## amorphous InGaZnO4 quenched at 3 K/ps, Ga atom (bonded to 4 O at 1.83 to 1.88 Å), defect-free, quenched sample 3
r²SCAN results
remark: such values missed their lab check; a learned potential made the glass
quadrupole coupling C_Q of ⁷¹Ga: 16.1 MHz
field-gradient asymmetry η: 0.09